First-principles data

r²SCAN+rVV10 predicts that triclinic Lu(IO3)(OH)2 [P1, no. 1] has a density of 4.91 g/cm³, an energy above competing phases of 76 meV/atom and a cohesive energy of 4.33 eV/atom.
DFT-r2SCAN predicts that orthorhombic Cs2TeS2 [Imm2, no. 44] has a density of 4.11 g/cm³ and a cohesive energy of 2.89 eV/atom.
DFT-r2SCAN gives SrMn2Bi2 [P-3m1] a density of 6.79 g/cm³, an energy above competing phases of 12 meV/atom and a cohesive energy of 3.03 eV/atom.
DFT-r2SCAN predicts that trigonal KAsP2O8 [P-3, no. 147] has a density of 3.23 g/cm³, an energy above competing phases of -17 meV/atom and a cohesive energy of 4.80 eV/atom.
DFT-r2SCAN gives Na8HfMo6O24 [P21/c] a density of 3.81 g/cm³, an energy above competing phases of 19 meV/atom and a cohesive energy of 5.32 eV/atom.
DFT-r2SCAN predicts that tetragonal BaNi2Ge2 [I4/mmm, no. 139] has a density of 6.54 g/cm³, an energy above competing phases of 32 meV/atom, a cohesive energy of 4.31 eV/atom and a states at Fermi level of 0.52 per eV per atom.
Measurements on MnTiO3 (pyrophanite, R-3) find a density of 4.605 g/cm³ (X-ray density). r²SCAN+U gives MnTiO3 [Pnma] a density of 4.83 g/cm³ and an energy above competing phases of 51 meV/atom.
r²SCAN+D4 predicts that orthorhombic ScSCl [Pmmn, no. 59] has a density of 2.68 g/cm³ and an energy above competing phases of -2 meV/atom.
When ZnSe (P63mc) is measured, the density is 5.266 g/cm³ (wurtzite). When ZnSe (F-43m) is measured, the cohesive energy is 2.58 eV per atom (heats of formation). DFT-r2SCAN predicts that wurtzite ZnSe [P63mc, no. 186] has a density of 5.26 g/cm³, an energy above competing phases of -523 meV/atom and a cohesive energy of 2.85 eV/atom.
DFT-r2SCAN gives rhombohedral LiCaAl4 [R-3m, no. 166] a density of 2.17 g/cm³, an energy above competing phases of 55 meV/atom, a cohesive energy of 3.20 eV/atom and a states at Fermi level of 0.45 per eV per atom.
r²SCAN+rVV10 predicts that orthorhombic Cs2AlBS4 [Fddd, no. 70] has a density of 3.18 g/cm³ and a cohesive energy of 4.25 eV/atom.
DFT-r2SCAN predicts that cubic LiPd4Al3 [Im-3m, no. 229] has a density of 7.69 g/cm³, an energy above competing phases of 8 meV/atom, a cohesive energy of 4.45 eV/atom and a states at Fermi level of 0.38 per eV per atom.
DFT-r2SCAN gives tetragonal HfMoP [I4/mmm, no. 139] a density of 10.52 g/cm³, an energy above competing phases of 213 meV/atom, a cohesive energy of 5.95 eV/atom and a states at Fermi level of 0.73 per eV per atom.
optB86b-vdW predicts that PbBi2Po2Te2 [R-3m] has a density of 8.71 g/cm³ and an energy above competing phases of -18 meV/atom.
r²SCAN+rVV10 predicts that LiCu3Be(BF4)F8 [P1] has a density of 3.80 g/cm³ and a cohesive energy of 4.46 eV/atom.
DFT-r2SCAN gives rhombohedral Li2SrCu2As2 [R-3m, no. 166] a density of 5.04 g/cm³, a cohesive energy of 3.40 eV/atom and a states at Fermi level of 0.108 per eV per atom.
r²SCAN+rVV10 predicts that monoclinic CsI2O5F [Cm, no. 8] has a density of 4.34 g/cm³, an energy above competing phases of 67 meV/atom and a cohesive energy of 2.98 eV/atom.
Experiment gives AgReO4 (I41/a) a density of 7.05 g/cm³ (298 K). r²SCAN+rVV10 predicts that scheelite-type AgReO4 has a density of 7.36 g/cm³, an energy above competing phases of -151 meV/atom and a cohesive energy of 5.19 eV/atom.
DFT-r2SCAN predicts that cubic LuAu2Al [Fm-3m, no. 225] has a density of 13.19 g/cm³, an energy above competing phases of 62 meV/atom and a states at Fermi level of 0.40 per eV per atom.
As measured, AlN (P63mc) has a cohesive energy of 266 kcal/mol, or 5.77 eV per atom (atomization energy per formula unit). As measured, AlN (wurtzite, P63mc) has a density of 3.26 g/cm³ (300 K). r²SCAN+rVV10 gives layered hexagonal AlN [P63/mmc, no. 194] a density of 3.52 g/cm³, an energy above competing phases of 107 meV/atom and a cohesive energy of 5.84 eV/atom.
r²SCAN+rVV10 predicts that Ag2ZnI4 [Pmn21] has a density of 5.38 g/cm³, an energy above competing phases of 7 meV/atom and a cohesive energy of 2.41 eV/atom.
r²SCAN+rVV10 gives orthorhombic Pa2CS3 [Pccm, no. 49] a density of 8.18 g/cm³, a cohesive energy of 6.61 eV/atom and a states at Fermi level of 0.029 per eV per atom.
DFT-r2SCAN gives PbHg(SCN)4 [I222] a density of 3.59 g/cm³, an energy above competing phases of 333 meV/atom and a cohesive energy of 4.42 eV/atom.
In the lab, CuTe (Pmmn) shows a cohesive energy of 578 kJ/mol (heats of formation). In the lab, CuTe (vulcanite, Pmmn) shows a density of 7.1 g/cm³ (calculated from unit cell, X-ray). DFT-r2SCAN gives cubic CuTe [F-43m, no. 216] a density of 6.37 g/cm³, a cohesive energy of 3.14 eV/atom and a states at Fermi level of 0.74 per eV per atom.
DFT (LDA) predicts that Nb3V4Pd [Im-3m] has a density of 8.50 g/cm³ and a states at Fermi level of 0.85 per eV per atom.
DFT-r2SCAN gives orthorhombic ScTaO4 [Pnc2, no. 30] a density of 6.89 g/cm³, an energy above competing phases of 17 meV/atom and a cohesive energy of 7.36 eV/atom.
r²SCAN+rVV10 predicts that orthorhombic Cs2NaGaAs2 [Ibam, no. 72] has a density of 4.59 g/cm³, an energy above competing phases of -50 meV/atom and a cohesive energy of 2.65 eV/atom.
In experiments on ZrNI (Pmmn), the density is 5.31 g/cm³ (FeOCl type, X-ray density, X-ray powder diffraction). r²SCAN+D4 gives alpha-ZrNI a density of 5.22 g/cm³ and an energy above competing phases of -131 meV/atom.
r²SCAN+rVV10 gives rhombohedral AuScSe2 [R-3m, no. 166] a density of 6.49 g/cm³, an energy above competing phases of 106 meV/atom and a cohesive energy of 4.51 eV/atom.
r²SCAN+D4 predicts that TiGe2F6 [C2/m] has a density of 3.50 g/cm³ and an energy above competing phases of 205 meV/atom.
DFT-PBEsol gives cubic PaH2 [Fm-3m, no. 225] a density of 10.86 g/cm³ and a states at Fermi level of 2.21 per eV per atom.
DFT-r2SCAN predicts that trigonal KNaSO4 [P3m1, no. 156] has a density of 2.72 g/cm³, an energy above competing phases of 14 meV/atom and a cohesive energy of 4.32 eV/atom.